{"compound": "monoclinic Ag2In2GeO6", "space_group": "C2/m, #12", "method": "HSE06 hybrid DFT", "calculated VBM–CBM gap [eV]": 1.93}
{"compound": "tetragonal MnCoGa", "space_group": "I4mm, #107", "system": "(110) surface, thickness t = 4.2 Å", "method": "DFT (PBEsol)", "vacuum work function [eV]": 4.83}
{"compound": "LaAuZn2Si", "space_group": "C2", "system": "Sb substituting for Si, 1 in 5", "method": "r2SCAN+SOC", "density of states within about 0.4 eV of the Fermi energy [states/eV per atom]": 0.330}
{"compound": "rhombohedral V3CoGaSe8", "space_group": "R3m, #160", "system": "neutral Vac_V center, 26-atom cell, chemical potentials of the pure elements", "method": "MACE-MPA-0 (machine-learned potential)", "formation enthalpy [eV]": 2.83}
{"compound": "orthorhombic SrPd4Si", "space_group": "Pmma, #51", "system": "neutral Sr_i center, 24-atom cell, chemical potentials of the pure elements", "method": "DFT (PBEsol)", "formation enthalpy [eV]": 1.67}
{"compound": "tetragonal Ru2CoNiAl4", "space_group": "I4/mmm, #139", "system": "(100) surface, thickness t = 4.2 Å", "method": "HISS", "calculated VBM–CBM gap [eV]": 0.00}
{"compound": "MgYAuCu", "system": "(110) film, about 7 Å thick, with Li for the outermost Au", "method": "DFT (PBEsol)", "vacuum work function [eV]": 3.17}
{"compound": "monoclinic RuBiAs", "space_group": "P21/c, #14", "system": "(010) surface, thickness t = 9.7 Å", "method": "DFT-LDA", "vacuum work function [eV]": 4.65}